DFT results

r2SCAN gives NaTlRaO$_{3}$ in #15 an electric field gradient V$_{zz}$ at Na of -0.70 ×10²¹ V/m², a (V$_{xx}$ − V$_{yy}$)/V$_{zz}$ at the Na site of 0.99, a Na quadrupolar coupling magnitude of 1.75 MHz, a highest NQR transition frequency for Na of 1.01 MHz, an electric field gradient V$_{zz}$ at Tl of -17.2 ×10²¹ V/m² and a (V$_{xx}$ − V$_{yy}$)/V$_{zz}$ at the Tl site of 0.86. r2SCAN gives LaRuF$_{6}$ in #225 an electric field gradient V$_{zz}$ at La of -5.65 ×10²¹ V/m², a (V$_{xx}$ − V$_{yy}$)/V$_{zz}$ at the La site of 0.00, a La quadrupolar coupling magnitude of 28.2 MHz, a highest NQR transition frequency for La of 6.03 MHz, an electric field gradient V$_{zz}$ at Ru of -24.7 ×10²¹ V/m² and a (V$_{xx}$ − V$_{yy}$)/V$_{zz}$ at the Ru site of 0.00.